First-principles data

crystal & space group & case & theory & remark & E$_{surf}$ [J/m²] & expt. \\
\hline
Zn$_{3}$AsTe$_{2}$ (100) & No. 36 & - & r2SCAN+rVV10 & - & 0.5 & - \\
Rb2CdCl4 & I4/mmm & (211) surface & r2SCAN+rVV10 & - & 0.3 & - \\
LiCa$_{2}$IBr$_{2}$ClF (101) & No. 11 & differently terminated & r2SCAN+rVV10 & - & 0.2 & - \\
NiSi & Pmmn & (110) surface, no spin & r2SCAN & - & 1.0 & - \\
SrRhO3 & Pnma & (100) surface & r2SCAN & - & 1.2 & - \\
Zr$_{19}$C$_{16}$As$_{4}$ (001) & No. 12 & - & r2SCAN & - & 1.9 & - \\
Fe$_{2}$O$_{3}$ (210) & No. 58 & - & r2SCAN & may be polar & 1.1 & Fe2O3 (R-3c): mean surface energy 1.35 J/m² (300 K) \\
LiFeIr$_{3}$Al (0001) & No. 156 & - & r2SCAN & - & 2.5 & - \\
La$_{6}$Ga$_{2}$Ge (10$\bar{1}$1) & No. 189 & - & r2SCAN & - & 0.8 & - \\
TaIr$_{7}$ (113) & No. 123 & - & r2SCAN & - & 2.8 & - \\
Cd₂RuCl₆(001) & C2/m, No. 12 & - & r2SCAN+rVV10 & - & 0.1 & - \\
SrNdAlGeO$_{6}$ (210) & No. 85 & - & r2SCAN & - & 1.5 & - \\
LiGdHg$_{16}$Be$_{2}$Se$_{20}$ (011) & No. 1 & - & r2SCAN+rVV10 & - & 0.4 & - \\
Be$_{2}$GaGeSiN$_{5}$ (101) & No. 4 & - & r2SCAN & - & 1.9 & - \\
Co2O3 & Pbcn & (211) surface, no spin & r2SCAN+U & - & 2.5 & - \\
Ca$_{5}$Mg$_{4}$V$_{6}$O$_{24}$ (100) & No. 98 & - & r2SCAN & may be polar & 1.2 & - \\
TiTaPd$_{6}$ (20$\bar{2}$1) & No. 194 & - & r2SCAN & - & 2.0 & - \\
Mg$_{6}$Ni$_{13}$Rh$_{3}$Si$_{7}$ (10$\bar{1}$1) & No. 160 & non-spin-polarized & r2SCAN & - & 1.8 & - \\
Hf$_{4}$CuAu$_{3}$ (121) & No. 25 & - & PBEsol & - & 1.8 & - \\
CuBe2 & Fd-3m & (331) surface & r2SCAN & - & 2.6 & - \\
Pt$_{3}$InSn$_{5}$ (051) & No. 44 & - & r2SCAN & - & 0.7 & - \\
GeSi4Cl2 & P-3m1 & (10-12) surface & r2SCAN+D4 & - & 0.8 & - \\
CdPtO$_{2}$(OH)$_{2}$ (100) & No. 12 & - & r2SCAN & - & 0.4 & - \\
Pb3ZnTi4O12 & R3 & (11-20) surface & r2SCAN & - & 0.8 & - \\